Computed values

r2SCANh predicts that PbLaGaTiO6 (R3) has a magnetization M of 0.00 μB per atom. the Boltzmann equation for a metal (r2SCAN, scaled by Ziman's formula, with PBEsol's spin-orbit correction) gives Sc₄SbS₃ (P6₃/mmc) a Ziman resistivity ρ_e-ph at T = 77 K (r²SCAN plus SOC correction, if any) of 8.80 micro-ohm cm.